Computed values

Calculations on the Co-Pd compound Co₃Pd₇ (C2/m) with DFT-r2SCAN yield a max. atomic moment of 2.30 μB, a spontaneous magnetization of 0.71 T, an abs((N_↑ − N_↓)/(N_↑ + N_↓)) at E_F of 54 % and an energy gain of the FM state over the most stable alternative spin configuration of 33 meV per magnetic atom.